Relaxed structures from a DFT study of S on As's site at the As core of the 30° Shockley partial in AlAs (F-43m)

They can include metastable forms and reference structures, such as a clean host or a free molecule. Learned potentials proposed many of the starting structures, and made any amorphous part.

The defect in the dipole's cell (Al288As287S, charge +1), relaxed in r2SCAN:
576
Lattice="21.4726 -19.6914 0.9582 20.3661 19.6914 -0.876 0 0 16.0645" pbc="T T T"
As 12.513 9.42 -0.377
Al 14.851 10.232 -0.254
Al 28.779 10.241 -0.315
As 17.213 6.136 -0.205
As 24.189 6.135 -0.177
Al 19.54 6.949 -0.173
Al 26.502 6.95 -0.232
As 19.512 9.407 -0.187
As 26.473 9.414 -0.235
Al 21.832 10.22 -0.182
As 14.877 12.695 -0.228
Al 17.21 13.511 -0.153
Al 24.144 13.495 -0.177
Al 17.283 3.682 -0.139
Al 24.259 3.675 -0.12
As 21.833 12.68 -0.146
As 17.278 15.971 -0.063
As 24.172 15.954 -0.099
Al 15.24 0.407 0.038
Al 22.069 0.4 0.027
Al 19.609 16.807 -0.041
As 12.976 -0.471 0.127
Al 26.908 -2.863 0.222
Al 13.028 -2.917 0.275
As 29.342 -6.952 0.382
As 31.693 -3.597 0.37
Al 10.734 -6.286 0.466
Al 31.671 -6.081 0.473
S 10.76 -3.876 0.463
As 8.405 -6.985 0.592
Al 6.095 -2.898 0.712
Al 34.047 -2.818 0.827
As 6.154 -0.431 0.854
Al 3.909 0.446 0.959
As 41.282 -0.422 1.066
Al 38.979 0.411 1.13
As 34.213 -0.373 1.226
As 4.24 2.886 1.206
Al 6.599 3.681 1.27
As 6.656 6.141 1.372
Al 34.544 3.751 1.476
As 34.583 6.204 1.512
As 32.237 3.023 1.634
Al 8.999 6.937 1.554
Al 11.347 10.269 1.609
As 11.439 2.815 1.665
As 13.706 6.138 1.708
Al 29.953 7.006 1.656
As 29.936 9.459 1.677
As 9.618 -0.637 1.75
Al 13.765 3.681 1.786
Al 27.724 3.68 1.826
As 20.706 6.132 1.842
As 27.662 6.145 1.769
Al 23.024 6.945 1.831
Al 16.039 6.955 1.79
As 16.022 9.414 1.766
As 22.992 9.403 1.821
Al 18.35 10.229 1.82
Al 25.306 10.212 1.783
As 25.296 12.671 1.814
As 30.08 -0.429 1.918
As 18.455 2.86 1.891
As 25.419 2.858 1.892
Al 20.776 3.675 1.902
As 18.365 12.689 1.856
Al 20.686 13.509 1.873
Al 23.058 16.805 1.937
As 23.254 -0.423 2.037
Al 25.562 0.401 2.002
As 20.743 15.969 1.96
As 16.299 -0.415 2.103
Al 11.798 0.411 2.068
Al 18.61 0.409 2.053
As 18.761 -16.816 2.209
Al 21.075 -15.986 2.17
As 21.144 -13.526 2.247
Al 21.142 -6.149 2.249
As 21.075 -3.693 2.179
Al 16.424 -2.868 2.197
Al 23.396 -2.876 2.182
Al 16.527 -12.692 2.308
Al 23.466 -12.708 2.255
As 16.532 -10.234 2.333
As 23.491 -10.247 2.282
Al 18.847 -9.424 2.286
Al 25.819 -9.432 2.325
As 18.823 -6.965 2.268
As 25.812 -6.972 2.296
Al 14.191 -6.176 2.348
As 14.103 -3.714 2.303
As 28.097 -3.69 2.27
Al 30.421 -2.831 2.306
Al 32.213 0.669 2.301
Al 28.141 -6.147 2.366
Al 9.559 -3.011 2.408
As 30.496 -10.278 2.467
Al 11.884 -9.44 2.452
As 11.872 -6.965 2.487
As 32.84 -6.945 2.513
Al 7.232 -6.219 2.623
Al 35.184 -6.156 2.728
As 7.266 -3.767 2.653
Al 7.496 0.405 2.746
As 35.242 -3.695 2.816
Al 37.595 -2.884 2.911
As 2.844 -0.423 2.975
Al 0.549 0.421 3.034
As 37.82 -0.429 3.116
Al 35.517 0.375 3.215
As 7.826 2.814 3.263
As 35.665 2.86 3.444
Al 33.427 7.005 3.536
Al 10.19 3.595 3.609
As 10.182 6.075 3.59
As 12.513 9.418 3.64
Al 31.142 3.824 3.674
As 31.1 6.26 3.661
Al 12.512 6.944 3.694
Al 28.773 10.236 3.703
As 14.944 2.86 3.833
As 28.887 2.859 3.823
As 17.212 6.135 3.812
As 24.189 6.133 3.837
Al 19.539 6.949 3.844
Al 26.5 6.952 3.782
As 19.515 9.408 3.829
As 26.468 9.411 3.78
Al 14.848 10.237 3.763
Al 21.836 10.225 3.834
As 14.869 12.701 3.79
Al 24.161 13.506 3.841
As 21.946 2.856 3.918
Al 17.279 3.679 3.883
Al 24.255 3.674 3.893
As 21.847 12.687 3.869
Al 17.202 13.513 3.867
As 24.228 15.972 3.909
As 26.687 -0.423 4.044
Al 22.093 0.401 4.033
Al 28.992 0.38 3.963
As 17.261 15.973 3.962
Al 19.59 16.805 3.98
As 19.791 -0.42 4.053
Al 15.089 0.417 4.082
As 22.224 -16.81 4.172
Al 17.6 -15.995 4.231
Al 24.553 -15.982 4.18
As 17.588 -3.695 4.204
As 24.572 -3.698 4.212
Al 19.904 -2.874 4.174
Al 26.897 -2.87 4.246
As 12.749 -0.423 4.2
As 17.668 -13.528 4.301
As 24.628 -13.523 4.266
Al 19.983 -12.707 4.263
Al 26.961 -12.709 4.328
As 20.001 -10.244 4.292
As 26.997 -10.244 4.345
Al 22.322 -9.428 4.287
As 15.351 -6.974 4.344
As 22.305 -6.968 4.266
Al 17.663 -6.152 4.275
Al 24.631 -6.155 4.29
Al 12.96 -2.872 4.313
As 13.061 -10.235 4.432
Al 15.374 -9.431 4.351
As 29.346 -6.947 4.398
As 31.707 -3.587 4.381
Al 29.332 -9.422 4.451
Al 10.68 -6.161 4.501
Al 31.676 -6.076 4.487
As 10.655 -3.669 4.486
As 8.39 -6.999 4.613
Al 6.181 -2.898 4.727
Al 34.086 -2.848 4.83
As 6.438 -0.436 4.822
Al 4.091 0.415 4.945
Al 32.282 0.668 4.891
As 41.215 -0.422 5.096
Al 38.917 0.415 5.167
As 4.27 2.87 5.213
As 34.423 -0.439 5.26
Al 6.616 3.675 5.269
As 6.665 6.138 5.375
Al 34.566 3.759 5.475
As 34.589 6.212 5.527
Al 9.004 6.939 5.562
Al 11.347 10.271 5.623
As 11.398 2.794 5.707
As 32.279 3.002 5.653
As 13.696 6.125 5.729
Al 29.946 7.011 5.687
As 29.933 9.457 5.697
Al 13.743 3.662 5.812
Al 27.713 3.681 5.816
As 27.656 6.144 5.782
Al 16.032 6.949 5.806
Al 23.026 6.943 5.846
As 16.019 9.41 5.78
As 22.99 9.4 5.838
Al 18.349 10.226 5.834
Al 25.302 10.208 5.8
As 25.291 12.665 5.837
As 18.463 2.863 5.905
As 25.41 2.856 5.905
Al 20.782 3.676 5.917
As 20.708 6.132 5.857
As 18.368 12.687 5.868
Al 20.69 13.509 5.884
Al 23.07 16.809 5.937
As 30.276 -0.363 5.96
Al 18.626 0.411 6.037
Al 25.528 0.399 6.033
As 20.752 15.97 5.964
As 16.326 -0.419 6.055
As 23.228 -0.427 6.065
As 18.745 -16.814 6.226
Al 21.063 -15.984 6.188
As 21.067 -3.693 6.198
Al 16.439 -2.873 6.209
Al 23.388 -2.879 6.2
As 21.138 -13.524 6.264
Al 16.531 -12.687 6.324
Al 23.461 -12.699 6.272
As 23.492 -10.239 6.298
Al 18.844 -9.42 6.304
Al 25.821 -9.424 6.342
As 18.817 -6.962 6.288
As 25.82 -6.962 6.311
Al 21.136 -6.15 6.268
As 14.139 -3.713 6.288
As 28.122 -3.668 6.283
Al 30.451 -2.794 6.318
Al 11.656 0.401 6.28
As 16.53 -10.23 6.354
Al 11.889 -9.459 6.449
As 11.882 -7.008 6.447
Al 14.184 -6.172 6.352
Al 28.151 -6.132 6.381
As 30.498 -10.277 6.481
As 32.838 -6.942 6.53
Al 7.228 -6.224 6.646
Al 9.528 -3.005 6.635
As 7.233 -3.776 6.724
Al 35.181 -6.154 6.754
As 35.229 -3.693 6.858
Al 37.581 -2.875 6.94
As 2.874 -0.416 6.921
Al 0.572 0.421 7.002
Al 7.367 0.446 6.965
As 37.768 -0.416 7.175
As 9.54 -0.602 7.257
Al 35.466 0.439 7.304
As 7.782 2.862 7.303
As 35.662 2.9 7.473
Al 10.165 3.619 7.636
As 10.174 6.093 7.609
Al 33.423 7.003 7.555
Al 31.12 3.757 7.666
As 31.11 6.21 7.668
Al 12.509 6.95 7.71
As 12.514 9.423 7.655
Al 28.764 10.228 7.718
As 14.968 2.864 7.845
As 28.852 2.882 7.83
As 17.218 6.144 7.827
Al 26.496 6.94 7.8
As 19.513 9.41 7.846
As 26.462 9.398 7.797
Al 14.852 10.234 7.778
As 14.879 12.697 7.804
Al 29.027 0.432 7.913
As 21.944 2.854 7.938
Al 17.289 3.691 7.894
Al 24.257 3.671 7.912
As 24.184 6.128 7.856
Al 19.543 6.953 7.859
Al 21.833 10.222 7.85
As 21.834 12.681 7.887
Al 17.212 13.513 7.879
Al 24.145 13.497 7.856
As 24.175 15.956 7.934
As 26.725 -0.414 8.031
As 17.282 15.972 7.969
Al 19.615 16.807 7.993
As 19.757 -0.417 8.078
Al 15.242 0.424 8.07
Al 22.069 0.398 8.059
As 22.23 -16.811 8.178
Al 24.56 -15.983 8.184
As 17.586 -3.689 8.231
As 24.579 -3.692 8.225
Al 19.9 -2.871 8.196
As 12.997 -0.456 8.159
Al 17.606 -15.986 8.255
As 17.669 -13.522 8.32
As 24.63 -13.525 8.272
Al 19.983 -12.703 8.281
Al 26.966 -12.718 8.337
As 20.003 -10.242 8.307
Al 22.324 -9.425 8.304
As 22.309 -6.966 8.281
Al 24.635 -6.151 8.304
Al 17.651 -6.148 8.295
Al 13.013 -2.916 8.313
Al 26.905 -2.864 8.254
As 26.997 -10.251 8.359
Al 15.362 -9.426 8.37
As 15.336 -6.966 8.362
As 29.342 -6.951 8.414
As 31.693 -3.596 8.402
As 13.046 -10.229 8.459
Al 29.331 -9.427 8.465
Al 10.737 -6.308 8.498
Al 31.671 -6.08 8.505
As 10.778 -3.895 8.504
As 8.399 -7.019 8.625
Al 6.102 -2.897 8.746
Al 34.048 -2.817 8.859
As 6.151 -0.426 8.885
Al 3.91 0.447 8.992
As 41.283 -0.422 9.099
Al 38.981 0.412 9.162
As 4.237 2.888 9.239
As 34.213 -0.372 9.258
Al 6.594 3.692 9.303
As 6.655 6.15 9.405
Al 34.543 3.754 9.51
As 34.581 6.208 9.549
Al 8.999 6.941 9.586
Al 11.348 10.27 9.641
As 11.442 2.826 9.696
As 32.237 3.024 9.667
As 13.708 6.144 9.741
Al 29.952 7.001 9.688
As 29.936 9.45 9.706
As 9.6 -0.61 9.791
Al 13.766 3.688 9.815
As 27.661 6.14 9.801
Al 16.041 6.959 9.822
As 16.023 9.418 9.799
Al 25.304 10.212 9.812
As 25.297 12.671 9.846
As 18.457 2.863 9.923
As 25.418 2.856 9.925
Al 20.778 3.676 9.935
Al 27.723 3.677 9.859
As 20.706 6.133 9.875
Al 23.024 6.944 9.864
As 22.991 9.403 9.854
Al 18.352 10.231 9.852
As 18.367 12.691 9.889
Al 20.689 13.51 9.906
As 30.08 -0.429 9.951
Al 25.561 0.399 10.035
As 20.75 15.97 9.995
Al 23.069 16.804 9.974
As 16.306 -0.413 10.132
As 23.253 -0.424 10.069
Al 11.787 0.415 10.081
Al 18.611 0.412 10.085
As 18.761 -16.816 10.24
Al 21.075 -15.986 10.202
As 21.073 -3.692 10.213
Al 16.439 -2.868 10.241
Al 23.394 -2.877 10.215
As 21.143 -13.526 10.279
Al 16.525 -12.69 10.341
Al 23.466 -12.707 10.287
As 23.491 -10.247 10.314
Al 18.844 -9.422 10.319
As 18.82 -6.963 10.3
As 25.811 -6.972 10.327
Al 21.139 -6.149 10.282
As 14.139 -3.707 10.338
As 28.096 -3.69 10.302
Al 30.421 -2.831 10.338
Al 32.213 0.67 10.334
As 16.528 -10.232 10.366
Al 25.819 -9.432 10.357
Al 14.18 -6.167 10.381
Al 28.14 -6.147 10.398
Al 9.558 -3.008 10.433
As 30.497 -10.275 10.5
Al 11.889 -9.455 10.497
As 11.879 -7.003 10.527
As 32.841 -6.943 10.545
Al 7.234 -6.212 10.64
As 7.258 -3.76 10.702
Al 35.185 -6.155 10.76
As 35.243 -3.695 10.847
Al 7.502 0.421 10.768
Al 37.596 -2.883 10.943
As 2.847 -0.423 11.01
As 37.821 -0.428 11.148
Al 0.552 0.42 11.067
Al 35.518 0.375 11.247
As 7.819 2.827 11.296
As 35.665 2.86 11.477
Al 10.185 3.598 11.634
As 10.182 6.079 11.623
Al 33.427 7.005 11.578
Al 31.142 3.824 11.708
As 31.1 6.26 11.695
Al 12.512 6.945 11.726
As 12.514 9.419 11.673
Al 28.774 10.235 11.726
As 17.212 6.135 11.844
Al 26.5 6.951 11.812
As 26.468 9.411 11.81
Al 14.849 10.237 11.796
As 14.87 12.702 11.823
As 14.943 2.86 11.863
As 28.887 2.859 11.857
Al 17.279 3.679 11.913
Al 24.255 3.674 11.925
As 24.189 6.133 11.87
Al 19.539 6.949 11.877
As 19.516 9.409 11.862
Al 21.837 10.225 11.867
As 21.848 12.688 11.902
Al 17.203 13.513 11.899
Al 24.163 13.507 11.869
Al 28.992 0.38 11.996
As 21.946 2.856 11.951
As 17.261 15.973 11.994
As 24.237 15.973 11.956
Al 19.591 16.805 12.012
As 19.792 -0.42 12.086
As 26.687 -0.423 12.077
Al 15.089 0.416 12.104
Al 22.094 0.401 12.066
As 22.224 -16.811 12.204
Al 24.552 -15.981 12.213
As 24.573 -3.698 12.244
Al 19.91 -2.874 12.214
As 12.749 -0.425 12.216
Al 17.601 -15.995 12.263
As 17.668 -13.528 12.333
As 24.628 -13.523 12.298
Al 19.983 -12.707 12.295
As 20.001 -10.245 12.323
Al 22.323 -9.428 12.319
As 22.306 -6.968 12.298
Al 17.664 -6.153 12.311
Al 24.632 -6.155 12.322
As 17.595 -3.696 12.25
Al 12.961 -2.873 12.322
Al 26.897 -2.87 12.278
Al 26.96 -12.708 12.363
As 26.997 -10.243 12.379
Al 15.374 -9.431 12.387
As 15.352 -6.974 12.373
As 29.346 -6.946 12.43
As 31.707 -3.587 12.413
As 13.061 -10.235 12.484
Al 29.332 -9.422 12.483
Al 10.68 -6.158 12.51
Al 31.676 -6.076 12.519
As 8.391 -7 12.634
As 10.655 -3.666 12.551
Al 6.192 -2.899 12.759
As 6.443 -0.436 12.849
Al 34.086 -2.848 12.861
Al 32.283 0.668 12.924
Al 4.095 0.414 12.979
As 41.216 -0.423 13.128
Al 38.918 0.414 13.199
As 4.27 2.869 13.246
As 34.423 -0.44 13.292
Al 6.615 3.675 13.303
As 6.665 6.138 13.411
Al 34.568 3.756 13.509
As 34.592 6.208 13.563
Al 9.004 6.938 13.595
As 11.394 2.79 13.737
As 32.28 3.001 13.687
Al 29.948 7.015 13.72
As 29.934 9.466 13.727
Al 11.347 10.271 13.656
Al 13.741 3.657 13.841
Al 27.714 3.685 13.849
As 13.694 6.12 13.761
As 27.658 6.148 13.814
Al 16.031 6.946 13.838
As 16.018 9.407 13.812
Al 25.305 10.208 13.829
As 18.461 2.86 13.937
As 25.411 2.859 13.938
Al 20.781 3.675 13.95
As 20.708 6.131 13.89
Al 23.026 6.943 13.878
As 22.991 9.401 13.871
Al 18.348 10.225 13.867
As 18.367 12.685 13.901
As 25.291 12.665 13.868
Al 20.689 13.508 13.916
As 30.276 -0.363 13.993
As 20.75 15.969 13.997
Al 23.065 16.81 13.97
As 16.322 -0.422 14.084
As 23.23 -0.426 14.098
Al 18.625 0.408 14.069
Al 25.529 0.4 14.066
Al 21.064 -15.985 14.22
As 21.073 -3.694 14.235
Al 16.435 -2.873 14.248
Al 23.392 -2.878 14.234
As 18.746 -16.815 14.258
As 21.139 -13.524 14.296
Al 23.461 -12.7 14.304
As 23.492 -10.24 14.33
Al 18.848 -9.423 14.337
As 18.822 -6.964 14.321
As 25.82 -6.962 14.344
Al 21.141 -6.151 14.301
As 14.117 -3.721 14.318
As 28.123 -3.668 14.315
Al 11.664 0.397 14.289
Al 16.533 -12.689 14.356
As 16.533 -10.232 14.386
Al 25.822 -9.424 14.376
Al 14.196 -6.179 14.384
Al 28.152 -6.132 14.413
Al 30.452 -2.794 14.35
As 30.498 -10.277 14.514
Al 11.884 -9.441 14.494
As 11.874 -6.969 14.487
As 32.838 -6.943 14.562
Al 7.228 -6.232 14.66
Al 9.541 -3.009 14.663
Al 35.18 -6.154 14.787
As 7.257 -3.785 14.775
As 35.228 -3.693 14.89
Al 37.58 -2.876 14.971
As 2.875 -0.416 14.954
Al 0.572 0.421 15.035
Al 7.367 0.428 14.991
As 37.769 -0.418 15.207
As 9.556 -0.623 15.293
Al 35.467 0.436 15.336
As 7.788 2.845 15.333
As 35.664 2.896 15.505
As 10.174 6.088 15.642
Al 33.424 7.005 15.587
Al 10.166 3.613 15.668
Al 31.121 3.759 15.698
As 31.11 6.214 15.7
Al 12.508 6.946 15.742
Al 29.028 0.433 15.946
As 14.957 2.847 15.878
As 28.853 2.885 15.862
As 21.946 2.856 15.97
As 19.757 -0.416 16.11
As 26.726 -0.413 16.064
As 22.231 -16.811 16.211
Al 24.56 -15.984 16.216
Al 19.901 -2.87 16.228
Al 17.608 -15.988 16.287
As 24.631 -13.526 16.305
Al 19.985 -12.705 16.314
As 20.006 -10.244 16.34
Al 22.326 -9.426 16.336
As 22.312 -6.967 16.314
Al 17.659 -6.152 16.327
Al 24.637 -6.15 16.337
As 17.584 -3.692 16.263
As 24.582 -3.692 16.258
As 17.671 -13.524 16.352
Al 26.966 -12.719 16.372
As 26.997 -10.252 16.392
Al 15.368 -9.431 16.402
As 15.343 -6.97 16.394
As 13.048 -10.223 16.491
Al 29.331 -9.427 16.498
